DFT results

r2SCAN meta-GGA gives CsPbZrF7 (Cmc2_1, #36) a net spin moment of 0.00 μ_B/atom. r2SCAN meta-GGA gives NaYCdF6 (Imm2, #44) a net spin moment of 0.00 μ_B/atom. r2SCAN meta-GGA predicts that Ir2BeSi (Fm-3m, #225) has a net spin moment of 0.00 μ_B/atom. r²SCAN+rVV10 gives TaTe2Cl2 (P-1, #2) a net spin moment of 0.00 μ_B/atom. r2SCAN meta-GGA predicts that TmBO3 (thulium borate) (Cmcm, #63) (remark: 4f moments left out) has a net spin moment of 0.00 μ_B/atom. r2SCAN meta-GGA gives Ta5Ni6Sn6 (Cm) a net spin moment of 0.00 μ_B/atom. r²SCAN+rVV10 predicts that Rh3TlB2 (P-6m2) has a net spin moment of 0.00 μ_B/atom. r2SCAN meta-GGA gives La(OH)2Br (P21/m) a net spin moment of 0.00 μ_B/atom.